Calculated properties

Formula; Space group; Case; Method; Remark; Result
Al(111) surface carrying 1.2 adsorbed bromine atoms per nm², with no termination before adsorption; -; reaction HBr(g) → Br(surface) + 1/2 H2(g), surface unit cell of 0.83 nm²; r2SCAN+rVV10; this method missed its lab check; mean reaction energy (from zero up to this coverage) -1.37 eV
amorphous InGaZnO4 with 6.9 OH groups/nm²; -; "Si atom (in ClH2Si; bonded to 2 H and Cl, and to O of the surface) of reacted SiH2Cl2 (split into ClH2Si (on O) and Cl (on Ga)), surface coverage 0.86 nm⁻²"; PBEsol ΔSCF on r2SCAN+rVV10 geometries; "not checked against measurements; one small patch, and a learned potential made the glass; the surface is metastable, as it has a lower form; other products may be lower"; core-level Si 2p3/2 binding-energy shift (relative to Si bonded to 2 H and 2 Cl in gaseous SiH2Cl2) -2.12 eV
aqueous cleavage of the Al-O bond of Al(OH)2(H2O)-OSi(OH)3 (a cluster model of a silicate of Al) by water (helped by NH3); -; with 3 extra water molecules treated explicitly, 1 mol L⁻¹ etchant, via hydrolysis; PBE0-D3(BJ)/SMD//B3LYP-D4; "this method missed its lab check; the change with temperature is unreliable; the metal has fewer neighbors than in many solids, so may react far more easily than its film; the metal may hold too few waters; ωB97M-V's barriers on metals are below measured ones; forms with a further bridge, which can be much lower, were left out"; log10 of the Eyring rate per bond in s⁻¹ (80 °C, 1 mol/L of etchant) 0.3
Bi-doped Ge (Fd-3m, 3.4×10²⁰ cm⁻³, 0.781 at.% substitutional Bi); -; regularly spaced neutral dopants, constrained to the pristine r2SCAN cell, no SO coupling, CBM assigned to the L point; r2SCAN; not checked against measurements; "shift on doping of the lowest level into which the conduction band edge splits -0.144 eV; spectral weight of the lowest level into which the conduction band edge splits 17 %; shift on doping of the second-lowest level into which the conduction band edge splits -0.019 eV; spectral weight of the second-lowest level into which the conduction band edge splits 75 %"
gaseous i-Si4H10; -; name: isotetrasilane; r2SCAN-D4//ωB97X-D3(BJ); this method's mean absolute error is over its lab check's limit; vertical ionization energy 9.58 eV
gaseous aluminium trifluoride (AlF3); -; Al atom (bonded to 3 F), molecule in vacuo; RPBE ΔSCF on r2SCAN+rVV10 geometries; "its lab check passed, but lacked some of these elements; its calibration, in a metal, may not carry over"; core-level Al 2p3/2 binding energy (from the vacuum level, calibrated to one measured line) 83.35 eV
gas-phase dissociative electron attachment e⁻ + BH(NHMe)2 → B(NHMe)2 + H⁻; -; -; r2SCAN-D4//ωB97X-D3(BJ); not checked against measurements; thermochemical threshold energy at 0 K 3.67 eV
aqueous conversion of [Co(C2H7NO)(H2O)4]³⁺ (octahedral, singlet, ligand bound by 1 alcohol OH and 1 amine N, protonated at coordinated alcohol O) to [Co(C2H7NO)(H2O)5]³⁺ (octahedral, quintet, ligand bound by 1 alcohol O, protonated at amine N); -; "balanced by liquid water; ligand, in any protonation state: ethanolamine"; ωB97M-V/SMD//B3LYP-D4 with no outer waters; not checked against measurements; standard Gibbs energy change at 25 °C 22.3 kJ/mol
reaction Si2* → 2 Si* on Co/Si-terminated CoSi(100); -; -; rev-vdW-DF2; "this method missed its lab check; the saddle has no imaginary mode on a rigid slab; the top lies below the separated reactants or products"; activation barrier from the adsorbed reactant 0.29 eV
cleavage of the Ge–H bond in the germanium cluster model Ge(GeH3)(OH)2–H by HF in aqueous solution; -; 1 M etchant, 3 more waters treated explicitly, associative channel; r2SCAN-D4/SMD//B3LYP-D4; "this method missed its lab check; ωB97M-V's barriers for Ge and SiGe are far above those from measured etch rates"; "Gibbs energy barrier at 25 °C (largest rise from the reactants or any minimum reached first) 93.1 kJ/mol; log10 of the Eyring rate per bond in s⁻¹ (25 °C, 1 mol/L of etchant) -3.5"
the reaction SiICH3* → SiCH3* + I* on Si-terminated tetragonal MoSi2(112); -; -; RPBE//rev-vdW-DF2; the saddle is mainly another motion than the bond's breaking; activation barrier from the adsorbed reactant 0.13 eV
polar orthorhombic (Pca21) HfO2 with Si on 6.25% of the cation sites; -; (111)-oriented film, ε = +1% (biaxial), one Hf30Si2O64 special quasirandom structure, monodomain, x1 along the long cell axis, x3 along P referenced to fluorite; r2SCAN; not checked against measurements; piezoelectric constant d33,f of a clamped film (along its normal) -3.63 pm/V
GaN(10-10) with one OH on each surface Ga atom and one H on each surface N atom; -; "surface N atom (bonded to H and 3 Ga; donating an H bond to O; 1.7 Å below the surface's top heavy atom; one of 6 alike)"; PBEsol ΔSCF on r2SCAN+rVV10 geometries; its lab check passed, but had no case like this; "core-level N 1s binding energy (from the vacuum level, calibrated to one measured line) 403.14 eV; core-level N 1s binding-energy shift (relative to the substrate's own line) 0.81 eV"
Si2=N• dangling bond near the Si3N4/Si(001) interface; -; 0.0 Å into the Si from interface 2, total charge +1, reaction: among the atoms of N-H + H in a bond of the channel, a step that breaks Si-H and Si-H and forms Si-Si and N-H; HISS; "one path at one site in one model; a more direct path may be much lower; the same calculation in HSE06 missed its lab check"; reverse barrier 2.53 eV
rutile TiO2 with 2 Sc for Ti and 1 O vacancy in 8 formula units; -; lowest arrangement found, stress-free, space group Imm2, the ideal rutile cell's axes a ≤ b; PBEsol; the same calculation in PBEsol on the r2SCAN+rVV10 structure missed its lab check; "optical permittivity along a 5.72; optical permittivity along b 5.72; optical permittivity along c 6.42"
H-terminated Si(001)-(2×1) under −1.5% biaxial strain; -; reaction H(g) + H* → H2(g) (abstraction by a radical) at a surface Si atom, surface cell area 2.29 nm²; rev-vdW-DF2//r2SCAN+rVV10; not checked against measurements; "reaction energy (from the separated reactants to the separated products) -1.27 eV; reaction energy (from the separated reactants to the adsorbed products, before desorption) -1.31 eV; desorption energy of the gaseous product 0.04 eV"
asymmetric 48.2° grain boundary (5 -7 1)/(-1 -1 1) (Σ15) in L12 Al3Li; -; -; RPBE; not checked against measurements; grain boundary energy 0.48 J/m²
amorphous Si3N4 surface with 4.3 NH2 nm⁻² and 4.3 NH nm⁻²; -; reaction N-H* + MoF6 → N-MoF5* + HF, surface cell area 1.16 nm², p = 10 Pa; transition-state theory on HSE06-D3(BJ)//r2SCAN+rVV10; "r2SCAN+rVV10 missed its lab check on sticking probabilities; a lower path may exist; its edge-sharing tetrahedra may be unusually reactive; one patch of a glass that a learned potential made; the slab has a lower form"; "Arrhenius activation energy of the reaction from the adsorbed state (250 °C) 0.50 eV; log10 of the rate constant of the reaction from the adsorbed state in s⁻¹ (250 °C) 7.2; log10 of the reverse rate constant in s⁻¹ (250 °C) 7.8; log10 of the reaction probability per collision (250 °C) -0.7"
gas-phase reaction Ni(CO)2 → Ni(CO) + CO; -; -; a collision-limit estimate on CCSD(T)//PBE0-D3(BJ); "not checked against measurements; a large T1 diagnostic"; "log10 of an upper bound on the high-pressure rate constant in s⁻¹ (200 °C) -2.6; log10 of an upper bound on the high-pressure rate constant in s⁻¹ (300 °C) 0.8; log10 of an upper bound on the high-pressure rate constant in s⁻¹ (400 °C) 3.1"
amorphous ternary oxide containing indium and zinc in a mole ratio of 1 to 3; -; hydroxyl's O at an O vacancy holding two H (charge +2); HSE06 on r2SCAN geometries; "such values missed their lab check; a learned potential made the glass"; "size of the quadrupole coupling C_Q of ¹⁷O (mean over 4 sites) 5.23 MHz; size of the quadrupole coupling C_Q of ¹⁷O (lowest of 4 sites) 4.11 MHz; size of the quadrupole coupling C_Q of ¹⁷O (highest of 4 sites) 5.84 MHz; scatter (1σ) of the size of the quadrupole coupling C_Q of ¹⁷O (over 4 sites) 0.76 MHz"
HfO2, tetragonal, S.G. P42/nmc; -; +1% biaxial strain relative to the polar phase's (111) plane, lowest-energy orientation for this phase; LDA; not checked against measurements; mean optical permittivity 5.20
perovskite phase of SrHfO3; -; (001) epilayer, +1% equibiaxial strain, Pnma; PBEsol; not checked against measurements; calculated band gap 4.16 eV
amorphous ternary oxide containing indium and gallium in a mole ratio of 1 to 5; -; "In atom (bonded to 6 O; 3.51 Å from the defect) at an O vacancy holding one H (charge -1; as H on metal; the missing O was bonded to 1 In and 3 Ga; nearest metals Ga at 1.5 Å, Ga at 2.1 Å, Ga at 2.1 Å, In at 2.3 Å and In at 3.5 Å)"; r2SCAN; "not checked against measurements; a learned potential made the glass; metals trap two of the electrons, and in HSE06 such forms are almost never as stable as charge +1; without the cell's charged background, about 0.2 eV higher per unit of positive charge; with the core hole its sign may differ"; "initial-state In 1s binding-energy shift (relative to its element's mean in the defect-free film) 0.03 eV; initial-state In 1s binding-energy shift (relative to the same atom without the defect) 0.08 eV"
gas-phase dissociative ionization e⁻ + SnH3(OMe) → SnH2(OMe)⁺ + H + 2 e⁻; -; -; r2SCAN-D4//ωB97X-D3(BJ); not checked against measurements; thermochemical threshold energy at 0 K 10.39 eV
Mo(110), with half a layer of O in threefold hollows (2×1); -; Cl atom (bonded to Hf, and to Mo of the surface) of intact adsorbed HfCl4, coverage 0.89 per nm²; r2SCAN+rVV10; at best metastable, as a reacted form is lower; "bond length Cl-Hf 2.48 Å; bond length Cl-Mo (to the surface) 2.65 Å; height above the adsorbate-free surface's top heavy atom 1.4 Å"
hydroxylated α-Al2O3(0001), with 15.3 bridging OH per nm²; -; "surface O atom (bonded to H and 2 Al, and to N of the adsorbate; donating 2 H bonds to O; level with the adsorbate-free surface's top heavy atom) beside intact adsorbed NH, coverage 0.73 per nm²"; r2SCAN ΔSCF on r2SCAN+rVV10 geometries; at best metastable, as a reacted form is lower; "core-level O 1s binding energy (from the vacuum level of the adsorbate-free surface, calibrated to one measured line) 537.52 eV; core-level O 1s binding-energy shift (relative to the substrate's own line) 3.28 eV; initial-state part of the O 1s shift (relative to the substrate's own line) 2.93 eV; final-state (screening) part of the O 1s shift (relative to the substrate's own line) 0.35 eV"
layer of adsorbed NO on silicon-terminated Mo3Si (110); -; 1.35 nm² surface supercell; rev-vdW-DF2; "at best metastable in rev-vdW-DF2; a forced packing, past saturation"; "work function (17.7 per nm²) 6.33 eV; mean Bader charge per adsorbate (17.7 per nm²) -0.64 e"
the gas-phase dissociative ionization e⁻ + Ir(hfac)(CO) → Ir(CO)⁺ + hfac + 2 e⁻; -; hfac: hexafluoroacetylacetonato; ωB97M-V//ωB97X-D3(BJ); not checked against measurements; thermochemical threshold energy at 0 K 12.08 eV
Os (osmium); P63/mmc, no. 194; vacancy-mediated migration of Si, replacing osmium, with an osmium-site vacancy as its partner; r2SCAN; not checked against measurements; "migration barrier (within the (001) plane) 2.59 eV; upper bound on the migration barrier (in all three dimensions) 2.63 eV; top of the highest hop in which the guest moves (above the lowest guest-vacancy pair) 0.41 eV; solute-vacancy binding energy (positive if they attract) 0.52 eV"
SiOCH model surface of methylated a-SiO2 (2.8 Si-CH3/nm², 1.4 OH/nm²); -; reaction O-H* + SiH3(nBu) → O-SiH2(nBu)* + H2 (SiH3(nBu) = butylsilane), surface cell area 1.45 nm², p = 10 Pa; transition-state theory on ωB97M-V//r2SCAN+rVV10; "r2SCAN+rVV10 missed its lab check on sticking probabilities; one patch of a glass that a learned potential made; the slab may have a lower form"; "Arrhenius activation energy of the reaction from the adsorbed state (250 °C) 1.61 eV; log10 of the rate constant of the reaction from the adsorbed state in s⁻¹ (250 °C) -3.8; log10 of the reverse rate constant in s⁻¹ (250 °C) -13.3; log10 of the reaction probability per collision (250 °C) -15.7"
elementary step SiI2N(CH3)2(ad) → N(CH3)2(ad) + SiI2(ad) on TiSi(210) terminated by Si atoms (axis order b < c < a); -; -; harmonic transition-state theory on r2SCAN+rVV10//rev-vdW-DF2; "the same calculation in rev-vdW-DF2 missed its lab check on barriers; the barrier may be too low, as DFT didn't follow the whole path"; "log10 of the forward rate constant in s⁻¹ (200 °C) -3.8; log10 of the forward rate constant in s⁻¹ (300 °C) -1.0; log10 of the forward rate constant in s⁻¹ (400 °C) 0.9"
[Sr(C6H4O2)(H2O)6] (solvent: water); -; "dodecahedral, singlet, ligand bound by 2 phenolic O; ligand, in any protonation state: catecholate"; B3LYP-D4/C-PCM with 12 explicit outer waters; -; "mean bond length from Sr to the ligand's phenolic O 2.562 Å; mean bond length from Sr to water 2.694 Å; number of hydrogen bonds donated to the outer waters 10; number of hydrogen bonds accepted from the outer waters 8"